DFT results

crystal & space group & system & theory & remark & result \\
\hline
UPt$_{4}$Cu & F$\bar{4}$3m, cubic & - & PBEsol+SOC & doubtful: the cells may be in different spin or electronic states, so their differences needn't come from the stated change & electronic DOS in a window of about ±0.2 eV centered on the Fermi energy 1.326 states/eV per atom \\
Cu4Al & R-3m & - & LAK & - & electronic DOS in a window of about ±0.2 eV centered on the Fermi energy 0.301 states/eV per atom \\
TiCo$_{2}$PdSi$_{4}$ & Pm, monoclinic & - & WC & - & electronic DOS in a window of about ±0.2 eV centered on the Fermi energy 0.476 states/eV per atom \\
VMn2GaO6 & R3 & - & PBEsol & - & electronic DOS in a window of about ±0.2 eV centered on the Fermi energy 0.398 states/eV per atom; spin polarization near the Fermi level 98.86 %; maximum atom-resolved spin moment 3.532 μ_B \\
FeTi$_{2}$Te$_{4}$ & C2/m, monoclinic & - & optB88-vdW & - & electronic DOS in a window of about ±0.2 eV centered on the Fermi energy 0.839 states/eV per atom \\
indium metal & I4/mmm, tetragonal & - & optPBE-vdW & - & electronic DOS in a window of about ±0.2 eV centered on the Fermi energy 0.474 states/eV per atom; average Fermi velocity 13.67 10⁵ m/s \\
Co2SiGe & Cm & - & vdW-DF3-opt2 & - & electronic DOS in a window of about ±0.2 eV centered on the Fermi energy 0.544 states/eV per atom \\
LaGdNi$_{4}$Ga$_{2}$ & P$\bar{6}$m2, hexagonal & at 12 GPa & PBEsol & - & electronic DOS in a window of about ±0.2 eV centered on the Fermi energy 0.535 states/eV per atom; spin polarization near the Fermi level -0.08 %; maximum atom-resolved spin moment 6.931 μ_B \\
L12 Ni$_{3}$Sn & Pm$\bar{3}$m, cubic & +2.4% uniaxial strain along [001] & r2SCAN & doubtful: the average over energy may be far from the value at the Fermi level itself, and can even change the other way & electronic DOS in a window of about ±0.2 eV centered on the Fermi energy 0.670 states/eV per atom \\
ZrAu3 & Pmmn & +1.5% biaxial strain in the (010) plane & HSE06 & - & electronic DOS in a window of about ±0.2 eV centered on the Fermi energy 0.402 states/eV per atom; strain energy E$_{s}$ 5.081 meV/atom; mean in-plane stress σ$_{∥}$ (positive = tensile) 3.019 GPa \\
Ca$_{6}$In$_{2}$O & Fm$\bar{3}$m, cubic & +2% biaxial strain in the (110) plane, other dimensions held & PBEsol+D3(BJ) & - & electronic DOS in a window of about ±0.2 eV centered on the Fermi energy 1.060 states/eV per atom \\
tungsten digermanide & I4/mmm, tetragonal & +2.4% biaxial strain in the (110) plane, other dimensions held & HSE06 & - & electronic DOS in a window of about ±0.2 eV centered on the Fermi energy 0.145 states/eV per atom; strain energy E$_{s}$ 26.23 meV/atom; mean in-plane stress σ$_{∥}$ (positive = tensile) 10.94 GPa \\